First-principles data

HSE06 ΔSCF gives an added Al atom (bonded to 4 O at 1.74 to 1.84 Å; 1.2 Å into the orthorhombic Hf0.5Zr0.5O2 from the interface) at an O vacancy with 2 Al in place of Hf and Zr beside it (charge -2; 1.0 Å into the orthorhombic Hf0.5Zr0.5O2 from the interface) in a stack of orthorhombic Hf0.5Zr0.5O2(100) on amorphous SiO2 (remark: atoms' shifts narrowly missed their lab check; one small model of the interface; the alloy is an ordered stand-in) a core-level Al 2p binding energy (from the valence band maximum of orthorhombic Hf0.5Zr0.5O2, calibrated to one measured line) of 70.94 eV.
LAK ΔSCF on r2SCAN geometries gives an Al atom (bonded to 5 O at 1.80 to 1.99 Å; 5.0 Å into the amorphous Al2O3 from the electrode's outer plane) in a stack of metal-insulator-metal structure with Mo(110) electrodes and an amorphous Al2O3 dielectric (remark: atoms' shifts narrowly missed their lab check; one small model of the interface; the stack has a lower, rebuilt form; the oxide's binding energies are probably too high) an Al 2p BE (vs. E_F, calibrated to one measured line) of 75.52 eV.